According to DFT (LDA), Ag2HgSiTe2Se2 [Pc] (remark: doubtful: it includes the strain energy of another functional's geometry) has an Ag₂HgSiTe₄–Ag₂HgSiSe₄ mixing energy (Pmn21 endmembers as reference) of 4.746 meV/atom.